Simulation summary

InGaO3 (Cm) ([010] axis strained by +1.5%, remaining dimensions unchanged) was studied in PBEsol, where its mean electron mass equals 0.19 electron masses. Within PET-OMAD-S (machine-learned potential), ordered In0.375Al0.625N (P3m1) ([0001] axis strained uniaxially by +4.5%) is found to have an energy relative to the unstrained cell of 21.58 meV/atom and a uniaxial stress, positive in tension of 12.83 GPa. Within PBEsol, SrPbTi2O6 (I-42m) (under biaxial strain of -0.5% in the (001) plane) is found to have a volume of 11.9 Å³ per atom. Within r2SCAN, α-aluminum hydride ([0001] axis strained by +2%, remaining dimensions unchanged) is found to have an energy relative to the unstrained cell of 0.596 meV/atom and a uniaxial stress, positive in tension of 2.554 GPa. Within LDA, Ge3N2P2 (P21/m) is found to have a mean electron mass of 0.29 electron masses. Within PBE0, BiSbTe3 (R3m) is found to have a calculated band gap of 0.78 eV. Within LAK, InAl2P3 (P3m1) is found to have a volume of 22.6 Å³ per atom. Ni2GeSi (P21/m) (at 6 GPa) was studied in PBE, where its lattice constant a equals 5.238 Å, its lattice constant b equals 3.367 Å, its lattice constant c equals 5.674 Å, its density equals 7.238 g/cm³, its mean distance to the nearest neighbour equals 2.296 Å and its shortest distance from Ni to its first shell of neighbours equals 2.269 Å. Within PBE+D4+U, zincblende zinc oxide (+5.4% shear, axes [001] and [110]) is found to have a hole mass (harmonic mean over directions) of 0.555 m_e, an energy relative to the unstrained cell of 7.807 meV/atom and a shear stress of 4.016 GPa. In experiments on unstrained ZnO (wurtzite, P63mc), the hole mass is 0.59 m_e. La2Ru6SiGe3 (P-6m2) ((0001) plane strained biaxially by -3.6%, remaining dimensions unchanged) was studied in PBE (remark: doubtful), where its energy relative to the unstrained cell equals 53.45 meV/atom. Within PBEsol, Cs3ZnCl5 (I4/mcm) ([100] axis strained uniaxially by +1%) (remark: doubtful) is found to have a hole mass (harmonic mean over directions) of 2.165 m_e. Within r2SCAN+D3(BJ)-ATM, ordered W0.25Mo0.75N (P2/m) (under biaxial strain of +1.2% in the (010) plane) is found to have a density of states within about 0.2 eV of the Fermi level of 0.463 states/eV per atom. Within LDA, a sheet of InSe is found to have an electron affinity of 4.89 eV. rhombohedral chromium(III) sulfide was studied in PW91, where its largest spin moment on one atom equals 2.497 μB. Measurements on it find an ordered moment of 1.72 μB (β, for Cr, 4.2 K, Cr I site). AuInO2 (P6_3/mmc) was studied in r2SCAN (remark: doubtful: it includes the strain energy of another functional's geometry), where its energy of formation equals -1.20 eV per atom. Within PBEsol, Sn2Ge5Si5 (P3m1) is found to have a volume of 23.6 Å³ per atom. Within PBE, a two-dimensional structure of BiSbSe3 (under an in-plane biaxial strain of +1%) is found to have a calculated smallest direct gap of 0.837 eV. PbSi5N8 (R-3m) was studied in GFN1-xTB (tight binding) (remark: doubtful), where its hole mass (harmonic mean over directions) equals 2.635 m_e. Within PBE, BaSnS3 (P6_3/mmc) (remark: doubtful: the cell is unstable against strain in DFT) is found to have an elastic constant C11 of 71.99 GPa, an elastic constant C12 of 26.36 GPa, an elastic constant C13 of 9.58 GPa, an elastic constant C33 of 95.55 GPa and an elastic constant C44 of -331.9 GPa. Within PBEsol, CdZnSSe (Pmc2_1) ([010] axis strained uniaxially by +1.2%) (remark: doubtful) is found to have a mean electronic relative permittivity of 6.974 and a long-wavelength refractive index (mean over directions) of 2.641. Mg6ZnO7 (R-3m) ([0001] axis strained uniaxially by -0.8%) was studied in PBE, where its lattice constant a equals 3.018 Å, its lattice constant c equals 51.22 Å, its density equals 3.986 g/cm³, its mean distance to the nearest neighbour equals 2.122 Å, its shortest distance from Mg to its first shell of neighbours equals 2.107 Å and its longest distance from Mg to its first shell of neighbours equals 2.125 Å. ordered WGe0.5Si1.5 (I4_1md) ([001] axis strained uniaxially by +1%) was studied in r2SCAN, where its mean transverse strain equals -0.171 %. Within PET-OMAD-S (machine-learned potential), ordered Zr0.5Hf0.5O2 (P-4m2) (external pressure of 9 GPa) is found to have a lowest optical phonon at the zone centre (negative if imaginary) of 131.7 cm⁻¹. A two-dimensional structure of Pd2TeSeS2 (under an in-plane biaxial strain of +1%) was studied in PBE, where its calculated smallest direct gap equals 1.484 eV. A two-dimensional structure of AuGaSeTe was studied in rSCAN (remark: doubtful), where its work function equals 4.80 eV. Within vdW-DF2, TiTaSeTe3 (P3m1) is found to have an energy of formation of -0.48 eV per atom. Within HSE06@PBE, zincblende indium phosphide ([110] axis strained uniaxially by -2.25%) is found to have a calculated band gap of 1.26 eV. In the lab, unstrained InP (zincblende, F-43m) shows a band gap of 1.34 eV (300 K). Within r2SCAN, TiNbCo4 (R-3m) (+2.25% shear, axes [1-100] and [0001]) is found to have a mean distance to the nearest neighbour of 2.430 Å, a shortest distance from Nb to its first shell of neighbours of 2.680 Å and a longest distance from Nb to its first shell of neighbours of 2.958 Å. Within PBEsol, SrZn5 (P6/mmm) (on the lattice of LaZn5) is found to have a mean distance to the nearest neighbour of 2.686 Å and a mean distance from the Sr site to its 18 nearest neighbours of 3.297 Å. Within PBE, KLiNb2O6 (R3) (at the lattice parameters of LiAgNb2O6) (remark: doubtful) is found to have a mean electron mass of 2.47 electron masses. Within PBEsol, NiSi2 (nickel disilicide) (Fm-3m) ([001] axis strained uniaxially by -4.5%) is found to have a density of 4.910 g/cm³, a mean distance to the nearest neighbour of 2.330 Å, a shortest distance from Si to its first shell of neighbours of 2.330 Å, a longest distance from Si to its first shell of neighbours of 2.330 Å and a mean transverse strain of 1.932 %. Experimentally, unstrained NiSi2 (C1, Fm-3m) has a density of 4.859 g/cm³ (X-ray). Fe2ZrSi2 (I4/mmm) (under biaxial strain of +1.2% in the (001) plane) was studied in PBEsol, where its volume equals 13.7 Å³ per atom.